bismuth arsenate (BiAsO4) (C2/c, No. 15)
functional: DFT (r2SCAN)
calculated band gap: 2.82 eV

Al2CS (I-42d, No. 122), (101) surface plane
functional: DFT (r2SCAN)
remark: may be polar
E_surf: 1.83 J/m²

Mg12Sc12KB42 (P6/mmm, No. 191)
functional: r2SCAN+rVV10
mean atomic volume: 11.8 Å³/atom

ScAgSr4Te2O12 (P-1, No. 2)
functional: DFT (r2SCAN)
mean atomic volume: 13.6 Å³/atom

Al2LaN3 (Cmc21, No. 36), (310) surface plane
functional: DFT (r2SCAN)
E_surf: 1.71 J/m²

Ge3Ir2Te3 (R-3, No. 148)
functional: r2SCAN+rVV10
mean atomic volume: 22.6 Å³/atom

CrSnAsO6 (P42nm)
functional: hybrid DFT (HSE06)
calculated band gap: 3.70 eV

Ac2KTe3 (P63/mmc, No. 194), (10-10) surface plane
functional: r2SCAN+rVV10
E_surf: 0.58 J/m²

LiNa2Si2B6 (P-3m1, No. 164)
functional: DFT (r2SCAN)
D_calc: 2.01 g/cc
energy above the convex hull of competing phases: 38 meV atom⁻¹
cohesive energy E_c: 4.71 eV per atom

arsenic triiodide (AsI3) (R-3, No. 148), substitutional Ge impurity at the As site
functional: the study of a defect (r2SCAN+rVV10, along one configuration coordinate)
RT width of the acceptor PL band: 0.33 eV
defect electron-phonon coupling strength (Huang-Rhys S): 22.1

MgSrSiO4 (Pnma, No. 62), (110) surface plane
functional: DFT (r2SCAN)
E_surf: 1.26 J/m²

VAl2Zn4Li8SbS16 (P2, No. 3)
functional: G₀W₀@r2SCAN
calculated G₀W₀ quasiparticle band gap: 2.77 eV

K2HfO4 (C2/c, No. 15)
functional: DFT (r2SCAN)
shear modulus G: 12 GPa
Young's modulus of elasticity: 34 GPa

Pb15Zr16O48Te (P1, No. 1)
functional: hybrid DFT (HSE06)
calculated SOC-corrected band gap: 2.12 eV
D_calc: 7.79 g/cc
energy above the convex hull of competing phases: 73 meV atom⁻¹

Be5Cu12PbGe6Se24 (C2, No. 5)
functional: hybrid DFT (HSE06)
mean atomic volume: 21.2 Å³/atom

Mg3BaLiK2CsF12 (Cmcm, No. 63)
functional: r2SCAN+rVV10
mean atomic volume: 13.5 Å³/atom

Sn8Nb13Hf5C12 (P2/m, No. 10)
functional: DFT (r2SCAN)
average surface energy of the equilibrium crystal shape: 0.82 J/m²
largest {hkl} Wulff area fraction: 67 %
flatness of the equilibrium crystal habit: 3.78
elongation of the Wulff shape: 1.03
degree of sphericity of the equilibrium crystal habit: 0.66
5 nm particle formation energy: -0.461 eV per atom

CdCu2O4 (I41/a, No. 88), (110) surface plane
functional: r2SCAN+U+rVV10
E_surf: 1.57 J/m²

TiVO4 (P21/m), (010) surface
functional: r2SCAN+rVV10
E_surf: 0.95 J/m²

Nd2Ni12P7 (P-6)
functional: DFT (r2SCAN)
formation energy per atom: -0.78 eV per atom

PtHo2 (Pnma, No. 62), (001) surface plane
functional: DFT (r2SCAN)
E_surf: 1.08 J/m²

Y15Ga3TeS11 (P1), (11-3) surface
functional: DFT (r2SCAN)
E_surf: 0.73 J/m²

HfSc2C3 (Immm, No. 71)
functional: DFT (r2SCAN)
shear modulus G: 114 GPa
Young's modulus of elasticity: 284 GPa

MoBeN2 (R3m, No. 160)
functional: DFT (r2SCAN)
formation energy per atom: -0.91 eV per atom

AlNaTe2 (Fdd2, No. 43)
functional: r2SCAN+rVV10
shear modulus G: 11 GPa
Young's modulus of elasticity: 29 GPa

K2AsP2 (Fmmm, No. 69)
functional: hybrid DFT (HSE06)
calculated direct band gap: 1.14 eV
calculated SOC-corrected band gap: 1.14 eV

TaHfMgN3 (R3m, No. 160), (10-14) surface plane
functional: DFT (r2SCAN)
E_surf: 1.71 J/m²

WRbO3 (Pm-3m, No. 221)
functional: DFT (r2SCAN)
formation energy per atom: -2.22 eV per atom

Ni3Cs2C14Te4 (P6/m, No. 175)
functional: r2SCAN, for its lowest face
specific surface energy: 0.05 J/m²
workfunction ϕ: 3.27 eV

ZnPbLi2S4 (I-4, No. 82)
functional: r2SCAN+rVV10
net magnetic moment μ: 0.00 μB/atom

Th3As (Pbcm, No. 57)
functional: DFT (r2SCAN)
calculated band gap: 0.00 eV

chernovite-(Y) (yttrium arsenate)
functional: a search for surface states (r2SCAN)
calculated energy range of the band gap covered by surface states: 0.41 eV
calculated extent of occupied surface states into the band gap: 0.41 eV
calculated extent of unoccupied surface states into the band gap: 0.00 eV